Simulation summary

Formula  Case  Functional  Remark  Energy of the transition state relative to the gas-phase reactant [eV]  Energy of the transition state less that on the clean surface, both relative to the gas [eV]
reaction Ru(cod)(CO)3* → Ru(cyclo[CCH2CH2CHCHCH2CH2CH])(CO)3* + H* on Ru(0001) precovered with 7.5 CO per nm²  1.59 nm² cell, cod: 1,5-cyclooctadiene  r2SCAN+rVV10//rev-vdW-DF2  the same calculation in rev-vdW-DF2 missed its lab check on clean surfaces' barriers  -3.63  0.80